Simulation summary

hexagonal tungsten carbide (WC) (P-6m2), freestanding 0.71 nm thick membrane with (0001) surface orientation, made, 5-atomic-layer slab, W termination on both surfaces, ordered O overlayer adsorbed on the upper one at a coverage of 6.8 atoms/nm² by PBEsol on rescaled r²SCAN geometries (remark: not checked against measurements) -> adsorption energy per O atom (against ½ O2, negative if bound, without zero-point energy) -4.81 eV
cubic Ag (Fm-3m), freestanding 0.71 nm thick membrane with (111) surface orientation, made, 3-atomic-layer slab, ordered O adsorption on the top side at a coverage of 6.9 × 10¹⁴ atoms/cm² by RPBE on rescaled r²SCAN geometries (remark: not checked against measurements) -> adsorption energy per O atom (against ½ O2, negative if bound, without zero-point energy) 0.26 eV